Computed values

formula; system; theory; remark; potential energy with respect to the substrate at rest and the projectile at infinite separation [eV]
clean Si(100)-p(2×2) (buckled dimers) + 13.5 F/nm²; one impact of a neutral 25 eV Xe atom, incident along the surface normal, on a trajectory passing 0.72 Å from the F atom 1.0 Å above the top and 1.81 Å from the Si atom 0.2 Å below the top, substrate at 0 K, at the moment of maximum force on the projectile; RPBE on r2SCAN geometries; "not checked against measurements; one trajectory, not a mean"; 5.77
clean (111) surface of copper; one impact of a neutral 25 eV Cl atom, normal incidence, aimed 0.1 Å from the topmost Cu atom, impact parameters 0.10 Å to top-layer Cu and 1.36 Å to Cu lying 2.1 Å below the top, slab temperature 0 K, at maximum force on the projectile; PBEsol on r2SCAN geometries; "not checked against measurements; one trajectory, not a mean"; 15.18